First-principles data

Within ωB97X-D3(BJ), the reactant complex of the gas-phase oxidative addition Ru(CH2CHCH2)2 + CH3OH → RuH(CH2CHCH2)2(CH3O) (singlet) is found to have a length of the O–H bond that is cleaved in the reaction of 0.96 Å, a Mayer bond index of the O-H bond that the reaction cleaves of 0.95, a r(Ru–O) for the bond made in the reaction of 2.21 Å, a Mayer bond order of the Ru–O bond formed in the reaction of 0.22, a r(Ru–H) for the bond made in the reaction of 2.69 Å and a Mayer bond order of the Ru–H bond formed in the reaction of 0.00.
the gas-phase oxidative addition Ru(cymene) + CH3OH → RuH(cymene)(CH3O) (cymene: p-cymene) was studied in ωB97X-D3(BJ), where its bond distance d(O–H) (reactant 2, reacting bond) equals 0.96 Å, its MBO(O–H) for the reacting bond in the second reactant equals 0.98 and its O Hirshfeld charge (reactant 2) equals -0.26 e.
Within ωB97X-D3(BJ), the oxidative addition reaction MoI4 + H2O → MoH(OH)I4 in the gas phase is found to have a separation in the product of the oxygen and hydrogen atoms whose bond was cleaved of 3.21 Å, an O-H Mayer BO (cleaved bond, product) of 0.00, a r(Mo–O) for the bond formed in the product of 1.85 Å, a Mayer's bond order for the new molybdenum-oxygen bond in the reaction product of 1.15, a r(Mo–H) for the bond formed in the product of 1.63 Å and a Mayer's bond order for the new molybdenum-hydrogen bond in the reaction product of 0.79.